With MS2, we obtain for the (0001) surface of hcp Ru (space group #194) (8.5 Å thick layer) (remark: doubtful: it includes the strain energy of another functional's geometry) an E_surf of 3.1 J m-2. Calculations on the (100) surface of FeCoNi (space group C2/m) (17.8 Å film) with MACE-MPA-0 (machine-learned potential) yield an E_surf of 1.9 J m-2. Calculations on the (0001) surface of corundum-type In2O3 (9.7 Å thick layer) with r2SCAN+D4 (remark: doubtful: it includes the strain energy of another functional's geometry) yield an E_surf of 1.5 J m-2. With PET-OMAD-S (machine-learned potential), we obtain for the (0001) surface of alpha-quartz SiO2 (12.7 Å thick layer) an E_surf of 2.3 J m-2. In the lab, SiO2 (quartz, P3121) shows a mean surface energy of 0.78 J/m² (powder). With DFT-r2SCAN, we obtain for the (010) surface of CoPd2Ni3 (space group #38) (3.7 Å thick layer) (remark: doubtful: it includes the strain energy of another functional's geometry) an E_surf of 2.0 J m-2. With DFT-PBEsol, we obtain for the (110) surface of rock-salt SrS (12.8 Å thick layer) (remark: doubtful: it includes the strain energy of another functional's geometry) an E_surf of 0.9 J m-2. With DFT-r2SCAN, we obtain for the (010) surface of YCoC2 (space group #38) (11.3 Å thick layer) (remark: doubtful: it includes the strain energy of another functional's geometry) an E_surf of 2.5 J m-2. With PET-MAD-S 1.6 (machine-learned potential), we obtain for the (11-20) surface of Na2Li2TeSe (space group #160) (7.1 Å thick layer) an E_surf of 0.3 J m-2. With DFT-r2SCAN, we obtain for the (010) surface of SnGeO4 (space group #65) (13.1 Å thick layer) (remark: doubtful: it includes the strain energy of another functional's geometry) an E_surf of 1.3 J m-2. Calculations on the (11-20) surface of TaNbC2 (space group #187) (3.7 Å thick layer) with SevenNet-0 (machine-learned potential) yield an E_surf of 2.2 J m-2. Calculations on the (111) surface of VZn3 (space group #221) (8.7 Å thick layer) with SevenNet-0 (machine-learned potential) yield an E_surf of 1.1 J m-2. With PW91, we obtain for the (10-10) surface of WMoSi2 (space group P-3m1) (5.4 Å film) (remark: doubtful: it includes the strain energy of another functional's geometry) an E_surf of 2.0 J m-2. Calculations on the (10-10) surface of WCu5 (space group #182) (7.8 Å thick layer) with revPBE (remark: doubtful: it includes the strain energy of another functional's geometry) yield an E_surf of 2.2 J m-2. With MS2, we obtain for the (11-20) surface of AlB2P3 (space group #156) (8.5 Å thick layer) (remark: doubtful: it includes the strain energy of another functional's geometry) an E_surf of 1.0 J m-2. Calculations on the (010) surface of wolframite-type MgWO4 (space group #13) (5.8 Å thick layer) with DFT-PBEsol (remark: doubtful: it includes the strain energy of another functional's geometry) yield an E_surf of 0.6 J m-2. Calculations on the (100) surface of NaLaTi2O6 (space group I-42m) (5.5 Å film) with PBEsol+U (remark: doubtful: it includes the strain energy of another functional's geometry) yield an E_surf of 1.1 J m-2. With MACE-MPA-0 (machine-learned potential), we obtain for the (110) surface of Pb2SSe (space group P4/mmm) (6.0 Å film) an E_surf of 0.1 J m-2. With DFT-r2SCAN, we obtain for the (11-20) surface of InAlPSb (space group P3m1) (4.3 Å film) (remark: doubtful: it includes the strain energy of another functional's geometry) an E_surf of 0.5 J m-2. With SevenNet-l3i5 (machine-learned potential), we obtain for the (001) surface of VO2(R) (4.2 Å thick layer) an E_surf of 1.5 J m-2. Calculations on the (11-20) surface of InGaSb2 (space group #156) (8.9 Å thick layer) with DFT-PBEsol yield an E_surf of 0.4 J m-2. With PET-OMat-S (machine-learned potential), we obtain for the (11-20) surface of GaAl2PAs2 (space group #156) (5.9 Å thick layer) an E_surf of 0.7 J m-2. Calculations on the (111) surface of fluorite-type CoSi2 (12.3 Å thick layer) with vdW-DF-cx (remark: doubtful: it includes the strain energy of another functional's geometry) yield an E_surf of 1.9 J m-2. Calculations on the (001) surface of C54-TiSi2 (4.2 Å thick layer) with DFT-PBE (remark: doubtful: it includes the strain energy of another functional's geometry) yield an E_surf of 1.8 J m-2. With DFT (LDA), we obtain for the (11-20) surface of PbCdSeTe (space group #160) (8.5 Å thick layer) (remark: doubtful: it includes the strain energy of another functional's geometry) an E_surf of 0.4 J m-2.